Calculated properties

crystal & symmetry & theory & remark & bulk over shear modulus & longitudinal sound speed [km/s] & transverse sound speed [km/s] & mean sound speed [km/s] & Debye temperature [K] & minimum lattice thermal conductivity [W/(m K)] \\
\hline
Mn₂Pd₅Au₅ & C2/m & DFT-r2SCAN & metallic, and in good metals electrons carry most of the heat & 3.23 & 3.99 & 1.86 & 2.10 & 248 & 0.68 \\